Simulation summary

NH(ads) + O(ads) → OH(ads) + N(ads) on Si-terminated Mo5Si3(110) by r2SCAN+rVV10//rev-vdW-DF2 (remark: not checked against measurements) → reaction energy (each species adsorbed separately) 0.99 eV
single Br-for-Ir substitution 0.6 Å under the terminating Si plane of IrSi(011), shortest axis b, longest axis c, bromine relaxes out of the lattice site by rev-vdW-DF2 (remark: this method missed its lab check on pure metals; metastable, as the impurity lies lower away from the site) → substitution energy (Br taken from gaseous HBr minus ½ H2, Ir returned to solid Ir) -0.07 eV
cluster of 3 Sn atoms on graphene, most stable configuration found, no reaction with the surface by rev-vdW-DF2 (remark: the same calculation in r2SCAN+rVV10 missed its lab check) → binding energy per atom against isolated adatoms (positive if bound) 1.55 eV, energy to detach one atom as an isolated adatom 2.61 eV
the gas-phase dissociation ZnS⁻ → Zn + S⁻ by ωB97M-V//ωB97X-D3(BJ) (remark: not checked against measurements) → dissociation energy at 0 K 1.55 eV
oxygen-vacancy–sulfur complex near the amorphous SiO2/amorphous InGaZnO4 interface (model no. 2), 1.7 Å from interface 1 on the amorphous SiO2 side by HSE06 (remark: one site in one model; this method missed its lab check) → transition level above valence band of amorphous InGaZnO4 (+2/0) 1.47 eV
clean GaAs(110), reaction AsH3(g) → AsH2* + H* (dissociative adsorption; AsH2 goes to the Ga atom and H to the As atom) at two bonded surface atoms (bare Ga and bare As), 1.35 nm² cell by HSE06-D3(BJ)//r2SCAN+rVV10 (remark: not checked against measurements) → adsorption energy before reaction (negative if bound) -0.84 eV, reaction energy (from the separated reactants to the product) -0.91 eV
InGaZnO4 in a low-density amorphous state at 5.24 g/cm³, Ga atom (bonded to 4 O; 3.97 Å from the defect) at an O vacancy holding two H (charge 0; as two H on metals; the missing O was bonded to 2 In and 2 Zn; nearest metals Zn at 2.1 Å, In at 2.2 Å, Zn at 2.6 Å, In at 3.2 Å and Ga at 3.4 Å) by r2SCAN (remark: such values missed their lab check; a learned potential made the glass; includes a lasting rearrangement of the glass) → quadrupole coupling C_Q of ⁷¹Ga 20.1 MHz, field-gradient asymmetry η 0.87
ruthenium aluminide [Pm-3m, cubic], palladium at the aluminum position by r2SCAN (remark: not checked against measurements) → formation energy relative to that of Pd's most stable site (extreme Ru-rich limit, where a native defect costs no energy) 1.42 eV, formation energy relative to that of Pd's most stable site (extreme Al-rich limit, where a native defect costs no energy) 3.32 eV, formation energy relative to that of Pd's most stable site (chemical potentials midway between their two extremes) 2.37 eV
gaseous Ta(SH)3, name: tris(sulfanyl)tantalum by ωB97M-V//ωB97X-D3(BJ) (remark: not checked against measurements) → anion vertical detachment energy (the anion is rearranged) 2.21 eV
Mg_Ga–O_N pair at the 180° (21-30) domain wall in wurtzite GaN, IDB* inversion domain boundary, kinks every 2½ unit cells, wall step by motion of these kinks, defect charge 0, positions (0.333, 0.667, 0) and (-0.333, 0.333, 0) in units of the nonpolar parent's lattice vectors, 1 defect per 87 Å² of wall by PBEsol on r2SCAN+rVV10 geometries (remark: not checked against measurements) → binding energy to the wall (positive if they attract) 0.239 eV, size of its energy difference between the two domains 0.000 eV
elementary step AlHI2* → AlHI* + I* at the Al/Rh-terminated (110) surface of RhAl by harmonic transition-state theory on rev-vdW-DF2 (remark: this method missed its lab check on barriers) → log10 of the reaction probability per collision from the gas (300 °C) 0.0
Ru [P63/mmc], cleavage through a sheet of S on Ru sites in the (0001) plane, 3.95 S per nm² or 1 per 4 primitive cells of the plane, neutral cell, cut between atomic planes 2.13 Å apart by r2SCAN → rigid separation energy (at a rigid opening of 2.2 Å) 4.004 J/m², rigid separation energy (rigidly separated, far apart) 4.409 J/m²
Ru-Al compound Ru2Al3 [I4/mmm, tetragonal], at stoichiometry by RPBE + transition-state theory with r2SCAN vibrations (remark: the same calculation in r2SCAN missed its lab check on diffusion in compounds; a lower path may exist; uses lower magnetic states in which it wasn't relaxed) → Arrhenius activation energy at 300 °C of the net-transport (not tracer) diffusivity of Al (along c) 3.84 eV, log10 of the net-transport (not tracer) diffusivity of Al in cm²/s at 100 °C (along c) -52.2, log10 of the net-transport (not tracer) diffusivity of Al in cm²/s at 300 °C (along c) -34.1, log10 of the net-transport (not tracer) diffusivity of Al in cm²/s at 400 °C (along c) -29.1
aqueous Ge–Si oxidation reaction between H2O2 and the GeH3–SiH3 molecular cluster model of SiGe, +3 explicit H2O, 1 M etchant, 1-step oxidation, alternative to the lowest route found by PBE0-D3(BJ)/SMD//B3LYP-D4 (remark: this method missed its lab check; ωB97M-V's barriers for Ge and SiGe are far above those from measured etch rates) → Gibbs energy barrier at 25 °C (largest rise from the reactants or any minimum reached first) 120.1 kJ/mol
gaseous GeCl2(NCMe), name: (acetonitrile)dichlorogermanium by PBE0-D3(BJ)//ωB97X-D3(BJ) (remark: not checked against measurements) → vertical ionization energy 9.09 eV, adiabatic ionization energy 8.26 eV, adiabatic electron affinity (the anion is in loosely held pieces) 1.54 eV, anion vertical detachment energy (the anion is in loosely held pieces) 2.19 eV
surface reaction CH2CO_ads → CH2_ads + CO_ads over Rh(211) by rev-vdW-DF2 (remark: this method missed its lab check) → activation barrier from the adsorbed reactant 0.35 eV, energy of the transition state relative to the gas-phase reactant -1.75 eV